Simulation summary

With HSE06 with spin-orbit coupling where it matters, at 300 K, we obtain for rhombohedral lanthanum tungsten oxide La6WO12 [R-3] a density of states effective mass for electrons mde with the HSE06 hybrid functional of 17.28 m_0. With HSE06 with spin-orbit coupling where it matters, at 300 K, we obtain for orthorhombic Bi2SiO5 [Cmc21] a density of states effective mass for electrons mde with the HSE06 hybrid functional of 0.77 m_0. With HSE06 with spin-orbit coupling where it matters, at 300 K, we obtain for trigonal scandium indium oxide Sc2In4O9 [P-3c1] a density of states effective mass for electrons mde with the HSE06 hybrid functional of 0.32 m_0. Calculations on orthorhombic calcium indium oxide Ca2In2O5 [Pnma] with HSE06 with spin-orbit coupling where it matters, at 300 K yield a density of states effective mass for electrons mde with the HSE06 hybrid functional of 0.37 m_0. With HSE06 with spin-orbit coupling where it matters, at 300 K, we obtain for rhombohedral magnesium indium nitride MgIn2N2 [R-3m] (carriers: electrons) a density of states effective mass for electrons mde with the HSE06 hybrid functional of 0.12 m_0. With HSE06 with spin-orbit coupling where it matters, at 300 K, we obtain for MgCd2O3 [P-3m1] a density of states effective mass for electrons mde with the HSE06 hybrid functional of 0.23 m_0. Calculations on monoclinic ordered BeGe0.5Si0.5N2 [Pc] with HSE06 with spin-orbit coupling where it matters, at 300 K yield a density of states effective mass for electrons mde with the HSE06 hybrid functional of 0.87 m_0. Calculations on Ti3SnO8 [Immm] with HSE06 with spin-orbit coupling where it matters, at 300 K yield a density of states effective mass for electrons mde with the HSE06 hybrid functional of 1.28 m_0. With HSE06 with spin-orbit coupling where it matters, at 300 K, we obtain for Ca5ZnO6 [C2/m] a density of states effective mass for electrons mde with the HSE06 hybrid functional of 0.41 m_0. Calculations on tetragonal barium gold oxide BaAu2O4 [I41/a] with HSE06 with spin-orbit coupling where it matters, at 300 K yield a density of states effective mass for electrons mde with the HSE06 hybrid functional of 6.97 m_0. With HSE06 with spin-orbit coupling where it matters, at 300 K, we obtain for MgSb2O6 [P42/mnm] a density of states effective mass for electrons mde with the HSE06 hybrid functional of 0.32 m_0. With HSE06 with spin-orbit coupling where it matters, at 300 K, we obtain for tetragonal ordered Ba0.75Sr0.25TiO3 [I4mm] (carriers: electrons) a density of states effective mass for electrons mde with the HSE06 hybrid functional of 1.15 m_0. With HSE06 with spin-orbit coupling where it matters, at 300 K, we obtain for Bi3O4Cl [C2/c] a density of states effective mass for electrons mde with the HSE06 hybrid functional of 0.47 m_0. Calculations on PrSbO4 [P21/c] with HSE06 with spin-orbit coupling where it matters, at 300 K (remark: without spin-orbit coupling) yield a density of states effective mass for electrons mde with the HSE06 hybrid functional of 0.54 m_0. Calculations on orthorhombic strontium niobium oxide Sr2Nb2O7 [Cmc21] with HSE06 with spin-orbit coupling where it matters, at 300 K yield a density of states effective mass for electrons mde with the HSE06 hybrid functional of 1.46 m_0. With HSE06 with spin-orbit coupling where it matters, at 300 K, we obtain for wurtzite-derived Mg2SbN3 [Cmc21] a density of states effective mass for electrons mde with the HSE06 hybrid functional of 0.25 m_0.